Calculated properties

optB88-vdW//rev-vdW-DF2 run on adsorbed cyclo-CCHCH(O)CHCH on the (101̄1) surface of ruthenium (remark: the same calculation in rev-vdW-DF2 missed its lab check) finished: energy of formation from H₂O(g), CH₄(g) and H₂(g) = 4.54 eV